Calculated properties

[r2SCAN+rVV10] Li1 P2 Pd4 in Cmmm: volume per atom = 15.1 Å3/atom